DFT (LDA) predicts that HgMgSiGeP$_4$ (I-4, No. 82) (remark: doubtful: it includes the strain energy of another functional's geometry) has an excess enthalpy over a mechanical mixture of I-4 MgHgSi$_2$P$_4$ and I-4 MgHgGe$_2$P$_4$ of -0.219 meV atom⁻¹.